hexagonal YCuSn (P6₃/mmc, No. 194) by HSE -> computed VBM–CBM gap 0.00 eV
Sr6PaO8 (Fm-3m) by HSE -> computed VBM–CBM gap 1.15 eV